Simulation summary

## amorphous InGaZnO4 of low density (4.75 g/cm³), O atom (neighbours Ga at 1.82 Å (which has 4 O), Zn at 1.95 Å (4 O), In at 2.02 Å (6 O), In at 2.61 Å (6 O); 3.82 Å from the defect) at an O vacancy (charge +2; the missing O was bonded to 1 In, 1 Ga and 1 Zn; nearest metals Zn at 2.3 Å, In at 3.3 Å, Ga at 3.3 Å and In at 3.6 Å)
LAK with a full core hole on r2SCAN geometries results
remark: such values missed their lab check; a learned potential made the glass
defect-induced shift of the same atom's O K-edge onset: 0.24 eV
O K-edge XANES centroid shift (same atom, with defect minus without): 0.12 eV

## amorphous In-Zn-O with In:Zn = 1:5, O atom (of a hydroxyl; neighbours Zn at 1.97 Å (which has 4 O), Zn at 2.01 Å (4 O), Zn at 2.02 Å (4 O); H at 1.032 Å; 1.03 Å from the defect) at interstitial H (charge +1; as a hydroxyl; nearest metals Zn at 2.3 Å, Zn at 2.3 Å, Zn at 2.6 Å, Zn at 2.6 Å and Zn at 2.7 Å)
r2SCAN with half a core hole results
remark: such values missed their lab check; a learned potential made the glass
defect-induced shift of the same atom's O K-edge onset: 2.21 eV
O K-edge XANES centroid shift (same atom, with defect minus without): 1.89 eV

## amorphous Ga-Zn oxide (Ga:Zn = 1:2), O atom (neighbours Ga at 1.87 Å (which has 4 O), Zn at 1.97 Å (4 O), Zn at 2.03 Å (4 O), Zn at 2.43 Å (5 O); 2.29 Å from the defect) at an O vacancy (charge +2; the missing O was bonded to 1 Ga and 2 Zn; nearest metals Zn at 2.0 Å, Ga at 2.0 Å, Zn at 2.2 Å, Ga at 3.2 Å and Zn at 3.2 Å)
r2SCAN with half a core hole results
remark: such values missed their lab check; a learned potential made the glass; includes a lasting rearrangement of the glass
defect-induced shift of the same atom's O K-edge onset: 0.11 eV
O K-edge XANES centroid shift (same atom, with defect minus without): -0.73 eV

## amorphous In-Zn-O with In:Zn = 1:2, O atom (neighbours Zn at 1.97 Å (which has 4 O), Zn at 2.03 Å (4 O), In at 2.11 Å (5 O), In at 2.31 Å (6 O); 2.23 Å from the defect) at an O vacancy (charge +2; the missing O was bonded to 2 In and 2 Zn; nearest metals Zn at 1.7 Å, In at 2.2 Å, In at 2.3 Å, Zn at 2.9 Å and Zn at 3.2 Å)
r2SCAN with half a core hole results
remark: such values missed their lab check; a learned potential made the glass
defect-induced shift of the same atom's O K-edge onset: -0.11 eV
O K-edge XANES centroid shift (same atom, with defect minus without): -0.20 eV

## amorphous In-Ga-O with In:Ga = 1:1, O atom (neighbours Ga at 1.92 Å (which has 6 O), In at 2.03 Å (4 O), In at 2.20 Å (6 O); 3.03 Å from the defect) at an O vacancy (charge 0; the missing O was bonded to 1 In and 2 Ga; nearest metals In at 1.3 Å, Ga at 1.6 Å, In at 3.5 Å, Ga at 3.5 Å and Ga at 3.5 Å)
LAK with a full core hole on r2SCAN geometries results
remark: such values missed their lab check; a learned potential made the glass; includes a lasting rearrangement of the glass
defect-induced shift of the same atom's O K-edge onset: -1.28 eV
O K-edge XANES centroid shift (same atom, with defect minus without): 0.08 eV

## amorphous 3:1:1 indium-gallium-zinc oxide, O atom (neighbours Zn at 1.84 Å (which has 3 O), Zn at 1.89 Å (4 O), In at 2.07 Å (5 O); 2.65 Å from the defect) at an O vacancy (charge 0; the missing O was bonded to 3 In and 1 Zn; nearest metals In at 1.8 Å, In at 2.1 Å, Zn at 2.4 Å, In at 2.4 Å and Ga at 2.9 Å)
r2SCAN with a full core hole results
remark: such values missed their lab check; a learned potential made the glass
defect-induced shift of the same atom's O K-edge onset: -0.19 eV
O K-edge XANES centroid shift (same atom, with defect minus without): 0.02 eV